According to GGA-PBE, CoPt2NiSi4 (Pm) (+1% biaxial strain in the (001) plane) has a density of electronic states g(E) within roughly 0.2 eV on either side of the Fermi level of 0.271 states/eV per atom, an energy difference ΔE with respect to the unstrained lattice of 2.499 meV atom⁻¹ and an average in-plane normal stress (+ tensile, − compressive) of 2.940 GPa.
At the LDA level, ZrTa3Si4 (Pmmm, #47) (constrained to the NbTa3Si4 lattice) shows a density of electronic states g(E) within roughly 0.2 eV on either side of the Fermi level of 0.383 states/eV per atom.
According to revPBE, a sheet of Ge2S2TeSe (-1.6% biaxial strain in its plane) has a density of electronic states g(E) within roughly 0.2 eV on either side of the Fermi level of 0.318 states/eV per atom.
At the GGA-PBEsol level, LiAlPb2O6 (Pmm2, #25) (remark: doubtful) shows a density of electronic states g(E) within roughly 0.2 eV on either side of the Fermi level of 0.165 states/eV per atom.
According to WC, a sheet of Re2S3Se (on the lattice of W2S3Se) has a density of electronic states g(E) within roughly 0.2 eV on either side of the Fermi level of 0.353 states/eV per atom.
According to GGA-PBEsol, Ti2Ag (I4/mmm, #139) has a density of electronic states g(E) within roughly 0.2 eV on either side of the Fermi level of 0.711 states/eV per atom and a mean carrier speed at the Fermi energy of 3.353 10⁵ m/s.
According to rev-vdW-DF2, SrGa2 (P6/mmm, #191) (uniaxially strained by -4.5% along [1-100]) has a density of electronic states g(E) within roughly 0.2 eV on either side of the Fermi level of 0.425 states/eV per atom, a mean carrier speed at the Fermi energy of 5.742 10⁵ m/s and a uniaxial stress (+ tensile, − compressive) of -5.413 GPa.
According to r²SCAN, ordered PdGe0.5Si0.5 (P2_1/m, #11) ((010) biaxial strain, ε = +2.25%) has a density of electronic states g(E) within roughly 0.2 eV on either side of the Fermi level of 0.261 states/eV per atom.
At the LDA level, 1T-TaSe2 ((0001) biaxial strain, ε = -0.75%) shows a density of electronic states g(E) within roughly 0.2 eV on either side of the Fermi level of 0.457 states/eV per atom, a mean carrier speed at the Fermi energy of 6.241 10⁵ m/s, an energy difference ΔE with respect to the unstrained lattice of 1.366 meV atom⁻¹ and an average in-plane normal stress (+ tensile, − compressive) of -1.347 GPa.
According to LDA, Y2NbTe2S (P-3m1, #164) (constrained to the Y2SbTe2S lattice) has a density of electronic states g(E) within roughly 0.2 eV on either side of the Fermi level of 0.926 states/eV per atom.
At the GGA-PBE level, MgSiAs2 (R-3m, #166) shows a density of electronic states g(E) within roughly 0.2 eV on either side of the Fermi level of 0.422 states/eV per atom and a mean carrier speed at the Fermi energy of 6.378 10⁵ m/s.
At the r²SCAN level, a freestanding sheet of HfSn2Te3S2Se (strained +1% along both in-plane axes) shows a density of electronic states g(E) within roughly 0.2 eV on either side of the Fermi level of 0.204 states/eV per atom, an energy difference ΔE with respect to the unstrained lattice of 1.934 meV atom⁻¹ and an average in-plane stress σ2D (+ tensile, − compressive) of 0.692 N/m.
At the GGA-PBE level, ordered W0.5Mo0.5 (Imma, #74) shows a density of electronic states g(E) within roughly 0.2 eV on either side of the Fermi level of 0.532 states/eV per atom, a mean carrier speed at the Fermi energy of 7.284 10⁵ m/s, a direction-averaged Drude plasma frequency of 7.579 eV and a ρ0λ averaged over transport directions of 7.513 10⁻¹⁶ Ω m².
According to r²SCAN, ordered Hf0.2Ti0.8N (I4/m, #87) has a density of electronic states g(E) within roughly 0.2 eV on either side of the Fermi level of 0.413 states/eV per atom.
At the GGA-PBEsol level, Ca2GaPb (Amm2, #38) shows a density of electronic states g(E) within roughly 0.2 eV on either side of the Fermi level of 0.334 states/eV per atom and a mean carrier speed at the Fermi energy of 4.356 10⁵ m/s.
At the GGA-PBE level, Ag2V2O3Se3 (R3, #146) (P = 4 GPa) shows a density of electronic states g(E) within roughly 0.2 eV on either side of the Fermi level of 0.345 states/eV per atom and a spin polarization near the Fermi level of 57.55 %.
According to r²SCAN, CuBiS2 (P4/mmm, #123) has a density of electronic states g(E) within roughly 0.2 eV on either side of the Fermi level of 0.304 states/eV per atom and a mean carrier speed at the Fermi energy of 3.102 10⁵ m/s.
At the LDA level, MoReP2Cl2 (Cm, #8) ((100) biaxial strain, ε = -1.5%) shows a density of electronic states g(E) within roughly 0.2 eV on either side of the Fermi level of 0.479 states/eV per atom.
At the GGA-PBEsol level, TlHF2 (P4/mmm, #123) (constrained to the InHF2 lattice) shows a density of electronic states g(E) within roughly 0.2 eV on either side of the Fermi level of 0.076 states/eV per atom.
According to GGA-PBEsol, L12 CuAu3 (remark: doubtful) has a density of electronic states g(E) within roughly 0.2 eV on either side of the Fermi level of 0.322 states/eV per atom and a mean carrier speed at the Fermi energy of 8.259 10⁵ m/s.
At the GGA-PBEsol level, LiSb2 (Cmcm, #63) (remark: doubtful) shows a density of electronic states g(E) within roughly 0.2 eV on either side of the Fermi level of 0.396 states/eV per atom.
At the revPBE level, VO2 (Fm-3m, #225) shows a density of electronic states g(E) within roughly 0.2 eV on either side of the Fermi level of 0.713 states/eV per atom, a mean carrier speed at the Fermi energy of 1.363 10⁵ m/s, a spin polarization near the Fermi level of 100 % and a largest atomic spin magnetic moment of 1.126 μ_B.
According to GGA-PBE, MnCrP8 (C2) has a density of electronic states g(E) within roughly 0.2 eV on either side of the Fermi level of 0.280 states/eV per atom, a spin polarization near the Fermi level of 54.18 % and a largest atomic spin magnetic moment of 0.986 μ_B.
At the GGA-PBE level, BaMnPBi (I4/mmm, #139) (uniaxially strained by -3% along [001]) (remark: not the ground state) shows a density of electronic states g(E) within roughly 0.2 eV on either side of the Fermi level of 0.688 states/eV per atom, a spin polarization near the Fermi level of -17.66 %, a largest atomic spin magnetic moment of 3.390 μ_B, an energy difference ΔE with respect to the unstrained lattice of 4.993 meV atom⁻¹ and a uniaxial stress (+ tensile, − compressive) of -1.751 GPa.